DFT results

Within rev-vdW-DF2, W migration in bulk Ru (remark: the same calculation in r2SCAN missed its lab check) is found to have an energy of substitutional W above the most favourable W configuration there of 0.00 eV and an energy of the W–vacancy pair on the Ru lattice sites above the W ground-state configuration there of 2.88 eV.